Simulation summary

gaseous BH(OH)2 (name: dihydroxyborane) was studied in binary-encounter-Bethe (BEB) theory on Hartree-Fock orbitals with an ωB97M-V threshold (remark: not checked against measurements), where its total electron ionization cross section at 15 eV equals 0.221 Å² and its total electron ionization cross section at 20 eV equals 1.11 Å².

Within binary-encounter-Bethe (BEB) theory on G0W0 levels//ωB97X-D3(BJ), gaseous Si(CF3)Cl3 (name: trichloro(trifluoromethyl)silane) (remark: not checked against measurements) is found to have a total electron ionization cross section at 15 eV of 0.978 Å², a total electron ionization cross section at 20 eV of 4.18 Å², a total electron ionization cross section at 30 eV of 9.57 Å², a total electron ionization cross section at 50 eV of 14.7 Å², a total electron ionization cross section at 70 eV of 16.2 Å² and a total electron ionization cross section at 100 eV of 16.2 Å².